Calculated properties

HSE06 with spin–orbit coupling gives Ge0.9375Sn0.0625/MgS0.125Se0.875 on In0.3125Ga0.6875As(110) a VBO (Ge0.9375Sn0.0625 relative to MgS0.125Se0.875) of 2.65 eV, a calculated band gap Eg of Ge0.9375Sn0.0625 of 0.181 eV and a calculated band gap Eg of MgS0.125Se0.875 of 3.58 eV.